{"compound": "Ag2Li3F5", "space_group": "Immm, no. 71", "method": "DFT-PBE", "density ρ [g cm⁻³]": 4.558, "average nearest-neighbor distance ⟨d_NN⟩ [Å]": 2.082, "unit cell dimension a [Å]": 2.920, "b [Å]": 5.189, "c-axis lattice parameter [Å]": 15.94, "mean Li–neighbor distance (6 nearest neighbors) [Å]": 2.240}